Q: What does HSE06 ΔSCF on r2SCAN+rVV10 geometries give for a surface O atom (bonded to H and 2 Al, and to Al of the adsorbate; donating an H bond to O; 0.1 Å below the adsorbate-free surface's top heavy atom) beside the adsorbed product of the step O-AlMe2* + O3 → O-AlMe(OOOMe)* (earlier: AlMe3 monomer binds at O-H and loses Me as CH4) on hydroxylated α-Al2O3(0001) slab carrying 15.3 bridging OH groups per square nanometer of surface (coverage 0.73 per nm²) (remark: its lab check passed, but had no case like this; the product may have lower forms)?
A: The core-level O 1s binding energy (from the vacuum level of the adsorbate-free surface, calibrated to one measured line) is 535.83 eV and the core-level O 1s binding-energy shift (relative to the substrate's own line) is 1.67 eV.

Q: What does PBEsol ΔSCF on r2SCAN+rVV10 geometries give for an O atom (in C4H13N2OSn; bonded to H and Sn; accepting an H bond from O, donating an H bond to O) of the adsorbed product of the step O-Sn(NMe2)3* + H2O → O-Sn(NMe2)2(OH)* + HNMe2 (earlier: Sn(NMe2)4 binds at O-H and loses NMe2 as HNMe2) on (101) face of alpha-cristobalite SiO2 carrying 4.9 hydroxyls per square nanometre as single silanols (coverage 0.61 per nm²) (remark: its lab check passed, but had no case like this; the product may have lower forms)?
A: The core-level O 1s binding energy (from the vacuum level of the adsorbate-free surface, calibrated to one measured line) is 537.72 eV and the core-level O 1s binding-energy shift (relative to the substrate's own line) is -0.22 eV.

Task: estimate the PBEsol ΔSCF on r2SCAN+rVV10 geometries result for an O atom (bonded to C) of intact adsorbed CO2 on bare Si(100), with buckled dimers (p(2×2)) (coverage 0.85 per nm²) (remark: less sure, as electrons probably drifted into a level that the hole pulls down).
Answer: core-level O 1s binding energy (from the vacuum level of the adsorbate-free surface, calibrated to one measured line) 536.17 eV

Task: estimate the r2SCAN ΔSCF on r2SCAN+rVV10 geometries result for a surface O atom (bonded to H and 2 Ga; donating an H bond to O; 1.7 Å below the surface's top heavy atom; one of 8 alike) of hydroxylated (010) surface of β-Ga2O3 with OH densities of 5.8 nm⁻² (terminal) and 5.8 nm⁻² (bridging) (remark: its lab check passed, but had no case like this).
Answer: core-level O 1s binding energy (from the vacuum level, calibrated to one measured line) 536.92 eV, core-level O 1s binding-energy shift (relative to the substrate's own line) 1.18 eV, initial-state part of the O 1s shift (relative to the substrate's own line) 0.49 eV and final-state (screening) part of the O 1s shift (relative to the substrate's own line) 0.69 eV

Q: What does r2SCAN ΔSCF on r2SCAN+rVV10 geometries give for a surface O atom (bonded to H and 2 Hf; donating an H bond to Br; 0.4 Å below the adsorbate-free surface's top heavy atom) beside reacted HBr (split into Br (on Hf) and H (on O)) on monoclinic HfO2(001) after amination, with bridge-bonded NH2 at 3.8 nm⁻² and bridge-bonded OH at 3.8 nm⁻² (coverage 0.95 per nm²) (remark: its lab check passed, but had no case like this; the surface is metastable, as it has a lower form; other products may be lower)?
A: The core-level O 1s binding energy (from the vacuum level of the adsorbate-free surface, calibrated to one measured line) is 536.11 eV, the core-level O 1s binding-energy shift (relative to the substrate's own line) is 1.40 eV, the initial-state part of the O 1s shift (relative to the substrate's own line) is 0.59 eV and the final-state (screening) part of the O 1s shift (relative to the substrate's own line) is 0.81 eV.

Q: What does LAK ΔSCF on r2SCAN geometries give for an O atom (bonded to 1 Ti at 2.02 Å and 2 Hf at 2.02 to 2.09 Å; 2.7 Å from the defect's centre; 2.0 Å into the monoclinic HfO2(010) from the electrode's outer plane) at C on O's site (2.2 Å into the monoclinic HfO2(010) from the electrode's outer plane) in a stack of monoclinic HfO2(010) slab contacted on both sides by TiN(001) (remark: atoms' shifts narrowly missed their lab check; one small model of the interface; the stack has a lower, rebuilt form; includes a wider rearrangement of the stack; the oxide's binding energies are probably too high)?
A: The core-level O 1s binding energy (from the Fermi level, calibrated to one measured line) is 530.39 eV.

Q: What does r2SCAN ΔSCF on r2SCAN+rVV10 geometries give for an O atom (in OH; bonded to H, and to Si of the surface; donating an H bond to N) of reacted atomic O (turned into OH (with H from the slab, on Si)) on β-Si3N4(0001) with 6.0 Si-H and 6.0 NH per nm² (coverage 0.67 per nm²) (remark: its lab check passed, but had no case like this; other products may be lower)?
A: The core-level O 1s binding energy (from the vacuum level of the adsorbate-free surface, calibrated to one measured line) is 536.49 eV.

Q: What does PBEsol ΔSCF on HSE06 geometries give for the mean line of the regular O atoms inside the amorphous HfO2 in a stack of amorphous HfO2 on amorphous SiO2 (model 2) (remark: one small model of the interface)?
A: The core-level O 1s binding energy (from the valence band maximum of amorphous HfO2, calibrated to one measured line) is 528.66 eV.

Q: What does PBEsol ΔSCF on r2SCAN+rVV10 geometries give for an O atom (in C5MoO5; bonded to C, and to Ru of the surface; one of 2 alike) of reacted Mo(CO)6 (split into C5MoO5 (on Al and Ru) and CO (on Al and Ru)) on bare RuAl(110) (coverage 1.00 per nm²) (remark: its lab check passed, but had no case like this; other products may be lower)?
A: The core-level O 1s binding energy (from the Fermi level, calibrated to one measured line) is 530.96 eV.

Q: What does PBEsol ΔSCF on r2SCAN geometries give for an O atom (bonded to 1 Al at 1.84 Å, 1 Hf at 1.95 Å and 1 Ti at 2.07 Å; 1.3 Å outside the electrode's outer plane) in a stack of Ti3AlC(001)–amorphous HfO2–Ti3AlC(001) junction (remark: atoms' shifts narrowly missed their lab check; one small model of the interface; the stack's own moments are left out; the oxide's binding energies are probably too high)?
A: The core-level O 1s binding energy (from the Fermi level, calibrated to one measured line) is 530.92 eV.

Task: estimate the PBEsol ΔSCF on r2SCAN+rVV10 geometries result for an O atom (bonded to N) of intact adsorbed N2O on p(2×2)-O/Ir(111) (0.25 ML, fcc hollow) (coverage 0.98 per nm²) (remark: at best metastable, as a reacted form is lower).
Answer: core-level O 1s binding energy (from the Fermi level, calibrated to one measured line) 533.38 eV

Task: estimate the RPBE ΔSCF on r2SCAN+rVV10 geometries result for an O atom (bonded to C, and to Si of the surface) of intact adsorbed HCOOH on clean NiSi(010) (Pnma setting, b the shortest axis) (coverage 0.89 per nm²) (remark: its lab check passed, but had no case like this; the thin slab distorts; the surface is metastable, as it has a lower form).
Answer: core-level O 1s binding energy (from the Fermi level, calibrated to one measured line) 531.66 eV